Formula & Case & Functional & Remark & Result \\
\hline
bare α-Al2O3(0001) & C atom (in C5H7O2; bonded to O and 2 C; one of 2 alike) of reacted acetylacetone (enol) (split into C5H7O2 (on Al) and H (on O)), coverage 0.73 per nm² & r2SCAN ΔSCF on r2SCAN+rVV10 geometries & not checked against measurements; other products may be lower; less sure, as electrons probably drifted into a level that the hole pulls down & ΔE$_{b}$(C 1s) relative to the C site in an isolated Hacac molecule bonded to O and 2 C (non-H neighbors at 1.31, 1.38 and 1.49 Å) -0.34 eV; final-state (screening) part of the C 1s shift (relative to C bonded to O and 2 C in gaseous Hacac, 1.31, 1.38 and 1.49 Å from its heavy neighbours) -1.16 eV \\
SiO$_{2}$ on the {0001} faces of 4H-SiC (structural model 4) & C atom (bonded to 3 Si at 1.78 to 1.79 Å; 2.1 Å from the defect's centre; 3.1 Å into the 4H-SiC from the interface at the C face (000-1) of 4H-SiC) at a Si vacancy (charge -3; spin moment 1 μB; 3.9 Å into the 4H-SiC from the interface at the C face (000-1) of 4H-SiC) in a stack & r2SCAN ΔSCF on HSE06 geometries & atoms' shifts narrowly missed their lab check; one small model of the interface; the mean of any spin-split line & C 1s core-level shift relative to the mean binding energy inside defect-free 4H-SiC -2.88 eV \\